Relaxed structures from a DFT study of AlEt3 adsorbed on GaN(0001), with NH2 on three in four of the top Ga atoms and NH3 on the rest

They can include metastable forms and reference structures, such as a clean host or a free molecule. Learned potentials proposed many of the starting structures, and made any amorphous part.

A slab (AlC6Ga48H51N60), relaxed in r2SCAN+rVV10 with the first 57 atoms held:
166
Lattice="11.0056 0 0 -5.5028 9.5311 0 0 0 33" pbc="T T F"
H 1.828 0.011 5
H -0.904 1.588 5
H 1.828 3.165 5
H 7.331 3.188 5
H 4.598 4.766 5
H 7.33 6.342 5
H 1.827 6.365 5
H -0.904 7.942 5
H 1.828 9.52 5
N 7.339 0.003 6.02
N 4.586 1.588 5.954
N 10.085 1.588 6.02
N 1.836 3.18 6.02
N 7.339 3.174 6.02
N -0.917 4.766 5.954
N 4.582 4.766 6.02
N -3.667 6.357 6.02
N 1.836 6.351 6.02
N -0.921 7.942 6.02
N 4.586 7.943 5.954
N -3.667 9.528 6.02
Ga 3.708 0.068 6.603
Ga 0.917 1.588 6.64
Ga 6.341 1.589 6.604
Ga 3.708 3.109 6.603
Ga -1.795 3.245 6.604
Ga 0.839 4.766 6.603
Ga 6.42 4.766 6.64
Ga -1.795 6.286 6.603
Ga 3.708 6.422 6.603
Ga 0.917 7.943 6.64
Ga 6.342 7.943 6.603
Ga 3.708 9.463 6.604
N 3.668 0 8.56
N 9.171 0 8.56
N 0.917 1.589 8.56
N 6.42 1.589 8.56
N -1.834 3.177 8.56
N 3.668 3.177 8.56
N 0.917 4.766 8.56
N 6.42 4.766 8.56
N -1.834 6.354 8.56
N 3.668 6.354 8.56
N -4.586 7.943 8.56
N 0.917 7.943 8.56
Ga 1.834 0 9.198
Ga 7.337 0 9.198
Ga -0.917 1.589 9.198
Ga 4.586 1.589 9.198
Ga 1.834 3.177 9.198
Ga 7.337 3.177 9.198
Ga -0.917 4.766 9.198
Ga 4.586 4.766 9.198
Ga -3.668 6.354 9.198
Ga 1.834 6.354 9.198
Ga -0.917 7.943 9.198
Ga 4.586 7.943 9.198
N 1.835 0.004 11.145
N -0.909 1.587 11.137
N 4.585 1.59 11.149
N 1.833 3.173 11.14
N 7.337 3.184 11.135
N -0.916 4.768 11.148
N 4.591 4.76 11.14
N 1.829 6.356 11.14
N 7.334 6.353 11.143
N -0.917 7.941 11.142
N 4.588 7.941 11.141
N 1.829 9.528 11.134
Ga 9.166 0.002 11.773
Ga 0.92 1.591 11.804
Ga 6.429 1.593 11.78
Ga 3.664 3.18 11.793
Ga 9.17 3.171 11.776
Ga 0.924 4.762 11.785
Ga 6.421 4.766 11.805
Ga 3.668 6.348 11.774
Ga -1.84 6.357 11.792
Ga -4.583 7.945 11.788
Ga 0.915 7.944 11.8
Ga -1.832 9.527 11.79
N 9.162 0.003 13.707
N 0.924 1.593 13.749
N 6.436 1.599 13.717
N 3.653 3.181 13.745
N 9.172 3.166 13.713
N 0.925 4.758 13.739
N 6.421 4.767 13.744
N 3.667 6.345 13.707
N -1.845 6.352 13.744
N 0.913 7.945 13.735
N -4.586 7.951 13.737
N -1.827 9.524 13.74
Ga 4.598 1.591 14.294
Ga -0.918 4.755 14.288
Ga 4.571 7.942 14.288
Ga 1.842 0.004 14.394
Ga 7.334 -0.001 14.388
Ga 10.09 1.58 14.377
Ga 1.82 3.181 14.416
Ga 7.345 3.187 14.397
Ga 4.586 4.771 14.398
Ga 1.842 6.361 14.387
Ga 7.32 6.357 14.409
Ga -0.909 7.93 14.406
N 7.22 0.077 16.298
N 1.989 0.168 16.285
N 10.105 1.423 16.268
N 4.797 1.639 16.27
N 7.505 3.312 16.305
N -0.92 4.689 16.281
N 4.643 4.671 16.305
N 7.12 6.434 16.305
N 1.915 6.479 16.274
N -0.855 7.74 16.301
N 4.456 7.947 16.271
N 1.996 3.086 16.413
H 5.67 1.112 16.504
H 2.093 2.047 16.458
H 2.964 3.416 16.487
H 3.554 7.489 16.523
H 4.883 2.627 16.557
H -0.139 4.145 16.644
H -1.816 4.235 16.562
H 5.438 5.25 16.585
H -0.842 5.645 16.643
H 1.007 6.835 16.575
H 4.474 8.932 16.579
H 8.078 0.469 16.678
H -0.03 1.725 16.691
H 9.412 2.014 16.716
H 7.459 2.395 16.74
H 6.697 3.795 16.688
H -3.673 7.35 16.682
H 5.235 7.414 16.664
H -1.744 7.516 16.728
H 1.7 8.665 16.677
H -2.768 9.142 16.683
H 4.011 1.243 16.779
H 3.856 5.127 16.759
H 1.995 5.592 16.762
H -0.424 8.483 16.84
H 1.165 0.04 16.861
H 7.616 5.744 16.857
H 0.145 6.346 18.399
H -0.132 0.321 18.488
Al 1.73 3.239 18.491
H -0.888 2.71 18.748
H 3.307 1.182 18.775
H 4.27 2.647 18.758
H 2.578 5.764 18.794
C 3.329 2.223 19.134
C 0.063 2.385 19.191
C 1.785 5.113 19.181
C 0.487 5.914 19.343
C 0.043 0.868 19.419
H -0.327 5.286 19.717
H 0.992 0.509 19.828
H 0.59 6.752 20.041
H 10.26 0.551 20.11
H 0.054 2.867 20.183
H 2.137 4.859 20.195
C 3.393 2.201 20.67
H 4.207 1.579 21.054
H 2.467 1.824 21.113
H 3.546 3.206 21.072

A slab (AlC6Ga48H51N60), relaxed in r2SCAN+rVV10 with the first 57 atoms held:
166
Lattice="11.0056 0 0 -5.5028 9.5311 0 0 0 33" pbc="T T F"
H 1.828 0.011 5
H -0.904 1.588 5
H 1.828 3.165 5
H 7.331 3.188 5
H 4.598 4.766 5
H 7.33 6.342 5
H 1.827 6.365 5
H -0.904 7.942 5
H 1.828 9.52 5
N 7.339 0.003 6.02
N 4.586 1.588 5.954
N 10.085 1.588 6.02
N 1.836 3.18 6.02
N 7.339 3.174 6.02
N -0.917 4.766 5.954
N 4.582 4.766 6.02
N -3.667 6.357 6.02
N 1.836 6.351 6.02
N -0.921 7.942 6.02
N 4.586 7.943 5.954
N -3.667 9.528 6.02
Ga 3.708 0.068 6.603
Ga 0.917 1.588 6.64
Ga 6.341 1.589 6.604
Ga 3.708 3.109 6.603
Ga -1.795 3.245 6.604
Ga 0.839 4.766 6.603
Ga 6.42 4.766 6.64
Ga -1.795 6.286 6.603
Ga 3.708 6.422 6.603
Ga 0.917 7.943 6.64
Ga 6.342 7.943 6.603
Ga 3.708 9.463 6.604
N 3.668 0 8.56
N 9.171 0 8.56
N 0.917 1.589 8.56
N 6.42 1.589 8.56
N -1.834 3.177 8.56
N 3.668 3.177 8.56
N 0.917 4.766 8.56
N 6.42 4.766 8.56
N -1.834 6.354 8.56
N 3.668 6.354 8.56
N -4.586 7.943 8.56
N 0.917 7.943 8.56
Ga 1.834 0 9.198
Ga 7.337 0 9.198
Ga -0.917 1.589 9.198
Ga 4.586 1.589 9.198
Ga 1.834 3.177 9.198
Ga 7.337 3.177 9.198
Ga -0.917 4.766 9.198
Ga 4.586 4.766 9.198
Ga -3.668 6.354 9.198
Ga 1.834 6.354 9.198
Ga -0.917 7.943 9.198
Ga 4.586 7.943 9.198
N 1.836 0.003 11.142
N -0.911 1.582 11.137
N 4.586 1.587 11.144
N 1.833 3.17 11.137
N 7.334 3.182 11.137
N 4.592 4.765 11.134
N 1.834 6.362 11.137
N 7.33 6.356 11.143
N -0.915 7.944 11.144
N 4.587 7.944 11.143
N 1.829 9.528 11.136
N -0.919 4.766 11.159
Ga 3.668 0 11.798
Ga 0.919 1.584 11.809
Ga 6.424 1.588 11.787
Ga 3.671 3.181 11.783
Ga 9.164 3.154 11.765
Ga 0.939 4.767 11.764
Ga 6.418 4.767 11.808
Ga -1.849 6.371 11.774
Ga 3.672 6.35 11.784
Ga 0.918 7.947 11.809
Ga -4.586 7.95 11.798
Ga 3.66 9.53 11.788
N 9.157 0.004 13.722
N 0.92 1.584 13.741
N 6.431 1.598 13.723
N 3.665 3.186 13.716
N 9.173 3.155 13.728
N 0.932 4.766 13.726
N 6.42 4.768 13.739
N 3.665 6.346 13.716
N -1.85 6.355 13.748
N 0.915 7.945 13.741
N -4.585 7.954 13.745
N -1.826 9.526 13.745
Ga -0.913 4.755 14.101
Ga 4.593 1.602 14.308
Ga 4.571 7.942 14.31
Ga 1.845 0.01 14.421
Ga 7.327 0.004 14.412
Ga -0.902 1.565 14.413
Ga 1.84 3.165 14.405
Ga 7.332 3.188 14.405
Ga 4.583 4.765 14.407
Ga 1.843 6.368 14.406
Ga 7.306 6.355 14.422
Ga -0.906 7.939 14.416
N 7.163 0.072 16.314
N 1.998 0.162 16.311
N 10.116 1.39 16.303
N 4.661 1.698 16.288
N 1.705 3.18 16.294
N 7.511 3.322 16.289
N 4.651 4.653 16.307
N 7.113 6.425 16.302
N 1.915 6.467 16.296
N -0.863 7.699 16.291
N 4.459 7.946 16.29
H 5.5 1.174 16.598
H 1.845 2.212 16.592
H 4.721 2.704 16.55
H 5.423 5.258 16.599
H 1.01 6.827 16.601
H 3.559 7.492 16.551
H 4.49 8.934 16.602
H 7.993 0.481 16.734
H 3.806 1.296 16.679
H -0.059 1.828 16.689
H 9.369 1.924 16.736
H 7.467 2.416 16.747
H 6.712 3.815 16.675
H 0.015 4.092 16.685
H -1.725 4.197 16.668
H -0.752 5.626 16.664
H -3.701 7.338 16.694
H -1.74 7.423 16.714
H 5.236 7.407 16.679
H 1.656 8.659 16.693
H -2.823 9.062 16.717
H 2.458 3.682 16.752
H 3.843 5.072 16.756
H 1.963 5.564 16.753
H 1.148 0.104 16.86
N -0.83 4.642 16.943
H 7.606 5.741 16.864
H -0.457 8.438 16.854
H 0.738 1.984 18.669
H 6.948 4.668 18.698
H -2.456 6.737 18.748
H 0.69 7.451 18.684
H 9.14 2.294 18.847
H 1.708 5.052 18.833
Al -0.859 4.683 19.028
C -1.132 2.772 19.513
C 0.924 5.429 19.507
C -2.391 5.892 19.451
C 0.143 1.921 19.587
C 7.24 5.224 19.596
C 1.01 6.958 19.608
H -0.052 0.859 19.775
H 6.431 5.931 19.81
H 2.019 7.325 19.829
H 0.799 2.273 20.387
H 7.249 4.492 20.407
H -2.142 6.377 20.405
H 0.353 7.335 20.395
H 9.383 2.75 20.496
H 1.197 5.002 20.482
